Calculated properties

1L CuBiP2S6 (CuInP2S6 prototype) (upward dipole, relaxed starting from a polar structure) was studied in PBEsol (remark: the same calculation in r2SCAN+rVV10 missed its lab check), where its height of the mobile cation above the mid-plane of the layer equals 1.349 Å.

the reaction H2O* + F* → HF* + OH* on Ir(211) precovered with 12.8 F per nm² (1.09 nm² cell) was studied in harmonic transition-state theory on r2SCAN+rVV10//rev-vdW-DF2 (remark: the same calculation in rev-vdW-DF2 missed its lab check on clean surfaces' barriers; the layer rearranges into a higher form than its reference, and a lower one may exist), where its log10 of the forward reaction rate per site in s⁻¹ at unit coverages and 200 °C equals 11.9, its log10 of the forward reaction rate per site in s⁻¹ at unit coverages and 300 °C equals 12.2 and its log10 of the forward reaction rate per site in s⁻¹ at unit coverages and 400 °C equals 12.4.

Ge incorporated on the Hf sublattice in HfZrO4 (Pc) (total spin moment of 0 μB in the 0 charge state and 1 μB in the -1 charge state) was studied in HISS (remark: one charge is never the lowest (negative U); one vibration describes it poorly; from an extrapolated curve; such values missed their lab check), where its dimensionless Huang–Rhys coupling constant S for the defect relaxing in charge state -1 from its charge 0 geometry equals 69.

Within optB88-vdW//rev-vdW-DF2, atomic H adsorbed on Al-terminated θ-CuAl2(001) precovered with 2.2 dmap per nm² (1.83 nm² cell, dmap: 1-dimethylamino-2-propoxide) (remark: the same calculation in rev-vdW-DF2 missed its lab check on clean surfaces; the surface itself rearranges; the clean surface's cell may differ in width) is found to have a ΔΔE_ads vs. clean surface (positive = weaker binding) of -0.23 eV.

The reaction In* + 3 F* + H2O(g) → In vacancy + InF2(OH)(g) + HF(g) at a top In atom (originally bonded to 3 O and 3 F) on In2O3(111) (bixbyite, Ia-3, fluorinated surface, 3.4 F/nm²) (surface area of 1.78 nm² per cell) was studied in rev-vdW-DF2//r2SCAN+rVV10 (remark: r2SCAN+rVV10 missed its lab check on which materials etch), where its net reaction energy per atom removed equals 5.74 eV.

An O atom (bonded to 2 Ga and 1 Zn; 3.65 Å from the defect) at interstitial H (charge +1; as a hydroxyl; nearest metals Zn at 2.3 Å, Ga at 2.6 Å, In at 2.6 Å, In at 2.7 Å and Ga at 2.9 Å) in amorphous In-Ga-Zn oxide (In:Ga:Zn = 2:3:1) was studied in r²SCAN (remark: not checked against measurements; a learned potential made the glass; without the cell's charged background, about 0.2 eV higher per unit of positive charge; with the core hole its sign may differ), where its initial-state oxygen 1s core-electron binding energy minus its mean value in the film without defects equals -0.03 eV and its ΔEB(O 1s, initial state) with respect to the same site in the defect-free cell equals 0.14 eV.

A surface Si atom (bonded to 3 Si, and to Si of the adsorbate; 1.1 Å below the adsorbate-free surface's top heavy atom) beside reacted SiH2Cl2 (split into ClH2Si (on Si) and Cl (on Si)) on clean Si(111) 2×2, adatom/rest-atom reconstructed (θ = 0.65 nm⁻²) was studied in PBEsol ΔSCF on r2SCAN+rVV10 geometries (remark: its lab check passed, but had no case like this; the real surface's full reconstruction is left out; other products may be lower), where its BE(Si 2p3/2) relative to E_vac of the surface prior to adsorption (single-line experimental calibration) equals 104.27 eV and its ΔEB(Si 2p3/2) relative to the substrate line equals 0.04 eV.

Within r2SCAN-D4//ωB97X-D3(BJ), the precursor complex in the gas-phase ligand metathesis of PtH(CH3)(CO)2 with BH3 giving PtH2(CO)2 and BH2CH3 (multiplicity = 1) (remark: not checked against measurements) is found to have an enthalpy relative to the separated reactants at 298 K of -89.0 kJ mol⁻¹.